{"compound": "Si", "space_group": "Fd-3m, No. 227", "system": "sodium interstitial at the 30° Shockley partial, Burgers vector 1/6⟨112⟩, line along ⟨110⟩, glide plane (111), core structure: glide set, with its core atoms paired along the line, one defect per 15.4 Å of line", "method": "r2SCAN", "remark": "this method missed its lab check", "E_b to the dislocation (E_b > 0 attractive), E_F − E_VBM = 0.14 eV [eV]": 1.76, "E_b to the dislocation (E_b > 0 attractive), E_F − E_VBM = 0.73 eV [eV]": 1.76}
{"compound": "SiC", "space_group": "P63mc, No. 186", "system": "N interstitial at the C core of the vacancy-type Frank partial, 4H polytype, b = 1/4[0001], ξ along ⟨11-20⟩, faulted (0001) plane, lowest-energy core among those searched, 12.3 Å line length per defect", "method": "HSE06 on r²SCAN geometries", "remark": "the same calculation in r2SCAN missed its lab check in Si; the clean core has a lower form, which was corrected for; the core shifts or is rebuilt, so it depends on the defects' spacing", "E_b to the dislocation (E_b > 0 attractive), E_F − E_VBM = 0.74 eV [eV]": 4.96, "E_b to the dislocation (E_b > 0 attractive), E_F − E_VBM = 2.27 eV [eV]": 3.93}
{"compound": "InP", "space_group": "F-43m", "system": "Ge on P's site at the In core of the 90° Shockley partial, Burgers vector 1/6⟨112⟩, line along ⟨110⟩, glide plane (111), core structure: glide set, with the double-period reconstruction, one defect per 16.7 Å of line", "method": "HSE06 on r²SCAN geometries", "remark": "the same calculation in r2SCAN missed its lab check in Si; includes the potential of a charged line, which depends on the cell", "E_b to the dislocation (E_b > 0 attractive), E_F − E_VBM = 0.82 eV [eV]": 0.95, "E_b to the dislocation (E_b > 0 attractive), E_F − E_VBM = 1.35 eV [eV]": 0.33}
{"compound": "GaAs", "space_group": "F-43m, No. 216", "system": "C_Ga substitutional defect in the Ga core of a 60° full dislocation, Burgers vector 1/2⟨110⟩, line along ⟨110⟩, glide plane (111), core structure: glide set, with a 5/7 ring and a single period, one defect per 16.0 Å of line", "method": "HSE06 on r²SCAN geometries", "remark": "the same calculation in r2SCAN missed its lab check in Si", "segregation energy from the bulk (charge state +1) to the dislocation core (charge state 0), Fermi level at mid-gap, sign chosen so that positive means attraction [eV]": 1.82, "defect–dislocation binding energy for q = 0, positive for attraction [eV]": 2.34, "defect–dislocation binding energy for q = -1, positive for attraction [eV]": 2.79}